Calculated properties

When orthorhombic ordered Al1.5Ga0.5GeO5 [Pnn2] is calculated with LAK (remark: doubtful: it includes the strain energy of another functional's geometry), the mixing energy relative to Ga2GeO5 and Al2GeO5 in the Pnnm structure is 0.443 meV/atom.